First-principles data

Ni_Si at the (011) twin boundary in C54 TiSi₂, 1.13 nm² of boundary area per solute atom, cell axes in order of increasing length a, b, c / RPBE (remark: not checked against measurements) / min E_seg vs. substitutional solute in bulk TiSi₂ (E_seg < 0: segregation favored): -0.49 eV
Al substituting for Ti at the coincidence interface of C54 TiSi2(001) with Si-terminated 3C-SiC(111), substituting for Ti 1.0 Å from the interface plane, one solute atom per 0.59 nm², matched at 3:7 surface cells, rotated by 10.7°, SiC strained by 1.6% and 1%, with a the shortest axis and c the longest / r²SCAN (remark: not checked against measurements; an idealized interface, with no sites tried inside the SiC) / solute segregation energy, referenced to a substitutional site in bulk TiSi₂ (negative values favour segregation): -0.82 eV